Hf2TiMnAl3 in No. 183 was studied in r2SCAN+SOC (remark: doubtful), where its total magnetic moment per atom equals 0.31 μB per atom.
Within GGA-PBEsol, Mn4Al3Si in P4/mmm (+2.25% biaxial strain in the (001) plane) is found to have a total magnetic moment per atom of 0.77 μB per atom.
Within GGA-PBEsol, L12 TiCo3 in Pm-3m is found to have a total magnetic moment per atom of 0.60 μB per atom.
Within BEEF-vdW, NiO in No. 156 is found to have a total magnetic moment per atom of 0.99 μB per atom.
FeSb2 in No. 140 was studied in r2SCAN+rVV10, where its total magnetic moment per atom equals 0.87 μB per atom.
Within r²SCAN, MoAu5 in Cmmm (remark: not the ground state) is found to have a total magnetic moment per atom of 0.51 μB per atom.
MgVO3 in No. 63 (uniaxial strain ∥ [001]: -3%, transverse dimensions constant) was studied in r²SCAN, where its total magnetic moment per atom equals 0.20 μB per atom.
BaCuO2 in No. 63 was studied in HSE, where its total magnetic moment per atom equals 0.25 μB per atom.
PtNO2F6 in No. 65 (under 1.5 GPa pressure) was studied in rVV10, where its total magnetic moment per atom equals 0.10 μB per atom.
MgNiO2 in No. 141 (+1% equibiaxial strain in (001)) was studied in LDA (remark: not the ground state), where its total magnetic moment per atom equals 0.24 μB per atom.
Within LDA, La3Fe6Si2Ge in No. 12 is found to have a total magnetic moment per atom of 0.77 μB per atom.
PrGaSe2 in Pm was studied in r²SCAN, where its total magnetic moment per atom equals 0.51 μB per atom.
TaV2MoSe6 in No. 146 (under 5 GPa pressure) was studied in PBEsol+SOC (remark: doubtful), where its total magnetic moment per atom equals 0.27 μB per atom.
Within r2SCAN+SOC, Cu2Si2S3O3 in No. 25 is found to have a total magnetic moment per atom of 0.08 μB per atom.
WNi in No. 123 (at the lattice parameters of WIr) was studied in PBEsol+SOC, where its total magnetic moment per atom equals 0.00 μB per atom.
Within HSE, Rb2CrCl4 in No. 139 is found to have a total magnetic moment per atom of 0.57 μB per atom.